Q: What does DFT (r2SCAN) give for the (100) surface plane of Sr2PtZn in P21/m (11.5 Å film)?
A: The mean distance to the nearest neighbour is 2.852 Å, the distance between the film's outermost nuclei is 9.561 Å and the shortest distance between two atoms is 2.586 Å.

Task: estimate the DFT-PBEsol result for the (010) surface plane of Sc3CoCu2 in Cmmm (6.7 Å film).
Answer: mean distance to the nearest neighbour 2.619 Å, distance between the film's outermost nuclei 4.244 Å and shortest distance between two atoms 2.601 Å

Q: What does hybrid DFT (HSE06) give for the (010) surface plane of Tl2ZrSe3 in P21/m (8.0 Å film)?
A: The mean distance to the nearest neighbour is 2.697 Å, the distance between the film's outermost nuclei is 6.930 Å and the shortest distance between two atoms is 2.490 Å.

Task: estimate the DFT (r2SCAN) result for the (100) surface plane of copper(II) cyanamide in Cmcm (7.4 Å film).
Answer: mean distance to the nearest neighbour 1.435 Å, distance between the film's outermost nuclei 5.861 Å and shortest distance between two atoms 1.229 Å

Task: estimate the DFT-PBEsol result for the (11-20) surface of HgAsP in R3m (10.2 Å film).
Answer: mean distance to the nearest neighbour 2.502 Å, distance between the film's outermost nuclei 8.733 Å and shortest distance between two atoms 2.242 Å

Task: estimate the hybrid DFT (HSE06) result for the (100) surface plane of TlInF3 in I4/mmm (6.5 Å film).
Answer: mean distance to the nearest neighbour 2.227 Å, distance between the film's outermost nuclei 4.582 Å and shortest distance between two atoms 2.000 Å

Task: estimate the DFT (r2SCAN) result for the (110) surface plane of CaPb in P4/mmm (12.6 Å film).
Answer: mean distance to the nearest neighbour 3.414 Å, distance between the film's outermost nuclei 10.41 Å and shortest distance between two atoms 3.402 Å

Q: What does DFT (r2SCAN) give for the (100) surface plane of CaPd2In7 in I4/mmm (6.9 Å film)?
A: The mean distance to the nearest neighbour is 2.839 Å, the distance between the film's outermost nuclei is 5.036 Å and the shortest distance between two atoms is 2.658 Å.